At the DFT (r2SCAN) level, cubic CsHgCl3 [Pm-3m, #221] shows a D_calc of 4.823 g cm⁻³, an average nearest-neighbor distance of 2.886 Å, a cell parameter a of 5.330 Å and an average nearest-neighbor distance at the 6-coordinate Hg site of 2.665 Å. In experiments on it, a = 5.45 Å (E2_1 (perovskite type), listed as cubic, diffraction). At the DFT (r2SCAN) level, rhombohedral Hf5Ti2N3 [R-3m, #166] shows a D_calc of 11.22 g cm⁻³, an average nearest-neighbor distance of 2.405 Å, a cell parameter a of 3.164 Å, a c-axis length of 52.76 Å and an average nearest-neighbor distance at the 12-coordinate Ti site of 3.090 Å. According to rev-vdW-DF2, rhombohedral PoSe2 [R-3m, #166] has a D_calc of 6.938 g cm⁻³, an average nearest-neighbor distance of 2.909 Å, a cell parameter a of 4.074 Å, a c-axis length of 36.65 Å and an average nearest-neighbor distance at the 6-coordinate Po site of 2.909 Å. At the r2SCAN+D3(BJ) level, monoclinic C4H9Sb7 [P21/m, #11] (remark: doubtful: the cells may differ in a second way, such as a distortion that only some of them made, so their differences needn't come from the stated change) shows a D_calc of 4.124 g cm⁻³, a cell parameter a of 9.035 Å, a b of 5.849 Å, a c-axis length of 14.09 Å, a ∠(a, c) of the conventional cell of 100.4 deg and an average Sb-site bond length (first coordination sphere) of 2.608 Å. According to DFT (PBEsol), CoPd3 [Cmmm] has a D_calc of 11.42 g cm⁻³, an average nearest-neighbor distance of 2.684 Å, a cell parameter a of 5.369 Å, a b of 7.579 Å, a c-axis length of 2.703 Å and an average nearest-neighbor distance at the 12-coordinate Co site of 2.689 Å. According to DFT (r2SCAN), cubic UNi4Al [F-43m, #216] (+2% biaxial strain in the (001) plane) has a D_calc of 10.32 g cm⁻³, an average nearest-neighbor distance of 2.512 Å, a shortest Al–neighbor distance in the first coordination shell of 2.772 Å, a longest Al–neighbour distance in the first coordination sphere of 2.968 Å and a strain perpendicular to the (001) plane of -2.383 %. According to DFT (PBEsol), monoclinic In3NAsSb [Cm, #8] (Cm order with 67% unlike pairs) has a D_calc of 6.163 g cm⁻³, an average nearest-neighbor distance of 2.395 Å, a cell parameter a of 21.79 Å, a b of 4.076 Å, a c-axis length of 7.123 Å and a ∠(a, c) of the conventional cell of 109.0 deg. According to DFT (r2SCAN), tetragonal ScAuSn5 [P4/mmm, #123] has a D_calc of 7.878 g cm⁻³, an average nearest-neighbor distance of 3.003 Å, a cell parameter a of 4.364 Å, a c-axis length of 9.245 Å and an average Sn-site bond length (first coordination sphere) of 3.272 Å. At the DFT (r2SCAN) level, monoclinic Ir5Pt3Ni2 [Cm, #8] (Cm order with 50% unlike pairs) shows a D_calc of 19.90 g cm⁻³, an average nearest-neighbor distance of 2.606 Å, a cell parameter a of 21.76 Å, a b of 2.718 Å, a c-axis length of 4.706 Å and a ∠(a, c) of the conventional cell of 93.99 deg. According to hybrid DFT (HSE06), rhombohedral Zn2SeTe [R3m, #160] (R3m order with 38% unlike pairs) has a D_calc of 5.386 g cm⁻³, an average nearest-neighbor distance of 2.523 Å, a cell parameter a of 4.190 Å and a c-axis length of 82.07 Å. At the DFT (r2SCAN) level, trigonal Pb3FeNb2O9 [P-3m1, #164] shows a D_calc of 8.530 g cm⁻³, an average nearest-neighbor distance of 2.146 Å, a cell parameter a of 5.699 Å, a c-axis length of 6.972 Å and an average nearest-neighbor distance at the 12-coordinate Pb site of 2.849 Å. At the DFT (r2SCAN) level, Al3PAs2 [I-4m2] shows a D_calc of 3.287 g cm⁻³, an average nearest-neighbor distance of 2.419 Å, a cell parameter a of 3.967 Å, a c-axis length of 16.81 Å and an average nearest-neighbor distance at the 4-coordinate Al site of 2.428 Å. At the DFT (r2SCAN) level, tetragonal Y2Pd12BiAs [I4/mmm, #139] shows a D_calc of 10.75 g cm⁻³, an average nearest-neighbor distance of 2.745 Å, a cell parameter a of 8.036 Å, a c-axis length of 8.322 Å and an average nearest-neighbor distance at the 12-coordinate As site of 2.819 Å. According to DFT (r2SCAN), orthorhombic Nb5Sb [Cmmm, #65] has a D_calc of 8.793 g cm⁻³, an average nearest-neighbor distance of 2.859 Å, a cell parameter a of 4.581 Å, a b of 13.73 Å, a c-axis length of 3.520 Å and an average nearest-neighbor distance at the 14-coordinate Sb site of 3.083 Å. At the DFT (PBEsol) level, SrWF6 [Fm-3m] (started as Fm-3m) shows a D_calc of 3.871 g cm⁻³, an average nearest-neighbor distance of 2.019 Å, a cell parameter a of 8.713 Å and a shortest interatomic distance involving W of 1.966 Å. At the DFT (r2SCAN) level, monoclinic SnGe12Pb3 [Pm, #6] shows a D_calc of 6.253 g cm⁻³, an average nearest-neighbor distance of 2.517 Å, a cell parameter a of 7.372 Å, a b of 4.207 Å, a c-axis length of 14.01 Å and a ∠(a, c) of the conventional cell of 99.89 deg.